Simulation summary

1. Ta4Co [I4/m]: r2SCAN D(E) averaged from about 0.2 eV below to about 0.2 eV above E<sub>F</sub> 0.698 states/eV per atom, spin polarization ratio near the Fermi energy 16.52 %, maximum local spin moment 1.536 Bohr magnetons
2. ZnSnSeTe [I-4m2]: PBEsol D(E) averaged from about 0.2 eV below to about 0.2 eV above E<sub>F</sub> 0.277 states/eV per atom
3. HfCr<sub>3</sub>Al<sub>2</sub>C<sub>2</sub> [No. 156]: MS-PBEl D(E) averaged from about 0.2 eV below to about 0.2 eV above E<sub>F</sub> 0.518 states/eV per atom
4. WZr2Se3Te3 [Cm], at 4 GPa: HISS D(E) averaged from about 0.2 eV below to about 0.2 eV above E<sub>F</sub> 0.323 states/eV per atom
5. Nb<sub>2</sub>TaVGe<sub>2</sub> [No. 71]: r2SCAN D(E) averaged from about 0.2 eV below to about 0.2 eV above E<sub>F</sub> 0.570 states/eV per atom
6. Co<sub>3</sub>Ga [No. 221]: OFR2 D(E) averaged from about 0.2 eV below to about 0.2 eV above E<sub>F</sub> 0.954 states/eV per atom, Fermi velocity averaged over the Fermi surface 2.186 10⁵ m/s, spin polarization ratio near the Fermi energy -80.73 %, maximum local spin moment 1.401 Bohr magnetons
7. Zr4CoSi4 [C2/m]: OFR2 D(E) averaged from about 0.2 eV below to about 0.2 eV above E<sub>F</sub> 0.402 states/eV per atom
8. BaMg<sub>5</sub>Au<sub>2</sub> [No. 71]: OFR2 D(E) averaged from about 0.2 eV below to about 0.2 eV above E<sub>F</sub> 0.577 states/eV per atom
9. palladium(II) selenide [No. 225]: LDA D(E) averaged from about 0.2 eV below to about 0.2 eV above E<sub>F</sub> 0.549 states/eV per atom, Fermi velocity averaged over the Fermi surface 9.712 10⁵ m/s, energy difference ΔE with respect to the R-3m phase 19.52 meV/atom
10. Pd<sub>2</sub>Pt<sub>4</sub>Ge<sub>3</sub> [No. 38], +1% uniaxial deformation along [010]: LDA D(E) averaged from about 0.2 eV below to about 0.2 eV above E<sub>F</sub> 0.238 states/eV per atom
11. LaAlO [No. 129], under biaxial strain of +2% in the (001) plane, other dimensions fixed: OFR2 D(E) averaged from about 0.2 eV below to about 0.2 eV above E<sub>F</sub> 0.535 states/eV per atom, total energy per atom referenced to zero strain 6.052 meV/atom, average in-plane stress (σ<sub>xx</sub> + σ<sub>yy</sub>)/2 (tensile > 0) 2.528 GPa
12. Ge<sub>3</sub>Si<sub>4</sub>C<sub>3</sub> [No. 8], +1.5% equibiaxial strain in (100): r2SCAN-L D(E) averaged from about 0.2 eV below to about 0.2 eV above E<sub>F</sub> 0.081 states/eV per atom
13. Au2InSn [R3m]: LDA D(E) averaged from about 0.2 eV below to about 0.2 eV above E<sub>F</sub> 0.399 states/eV per atom, Fermi velocity averaged over the Fermi surface 10.06 10⁵ m/s
14. Ti2MoGe6 [C222], -0.5% biaxial strain in the (001) plane: LDA D(E) averaged from about 0.2 eV below to about 0.2 eV above E<sub>F</sub> 0.316 states/eV per atom, total energy per atom referenced to zero strain 0.792 meV/atom, average in-plane stress (σ<sub>xx</sub> + σ<sub>yy</sub>)/2 (tensile > 0) -1.740 GPa
15. GaAl<sub>2</sub>BSb<sub>4</sub> [No. 44]: PBEsol D(E) averaged from about 0.2 eV below to about 0.2 eV above E<sub>F</sub> 0.453 states/eV per atom
16. Pd2NiSiGe2 [P-4m2]: r2SCAN D(E) averaged from about 0.2 eV below to about 0.2 eV above E<sub>F</sub> 0.293 states/eV per atom
17. TiMnSb [No. 129]: r2SCAN D(E) averaged from about 0.2 eV below to about 0.2 eV above E<sub>F</sub> 0.455 states/eV per atom
18. NbNi2Cu3Al2 [P3m1]: MS-B86bl D(E) averaged from about 0.2 eV below to about 0.2 eV above E<sub>F</sub> 0.498 states/eV per atom
19. LaPtPO [P4/nmm]: HSE06 D(E) averaged from about 0.2 eV below to about 0.2 eV above E<sub>F</sub> 0.236 states/eV per atom
20. PtNi<sub>3</sub>Ge<sub>2</sub>Si<sub>2</sub> [No. 6]: r2SCAN D(E) averaged from about 0.2 eV below to about 0.2 eV above E<sub>F</sub> 0.292 states/eV per atom
21. Hf<sub>2</sub>ZrO [No. 9], under biaxial strain of +1% in the (001) plane, other dimensions fixed: v2-sregTM D(E) averaged from about 0.2 eV below to about 0.2 eV above E<sub>F</sub> 0.342 states/eV per atom
22. Au<sub>6</sub>InSn<sub>2</sub> [No. 12]: PBEsol D(E) averaged from about 0.2 eV below to about 0.2 eV above E<sub>F</sub> 0.354 states/eV per atom
23. rocksalt cadmium telluride, -1.5% equibiaxial strain in (111): vdW-DF3-opt2 D(E) averaged from about 0.2 eV below to about 0.2 eV above E<sub>F</sub> 0.482 states/eV per atom, Fermi velocity averaged over the Fermi surface 5.641 10⁵ m/s, total energy per atom referenced to zero strain 2.950 meV/atom, average in-plane stress (σ<sub>xx</sub> + σ<sub>yy</sub>)/2 (tensile > 0) -1.063 GPa
24. cesium uranium iodide Cs2UI6 [Fm-3m, no. 225]: MS-B86bl (remark: doubtful) D(E) averaged from about 0.2 eV below to about 0.2 eV above E<sub>F</sub> 1.356 states/eV per atom, spin polarization ratio near the Fermi energy 100 %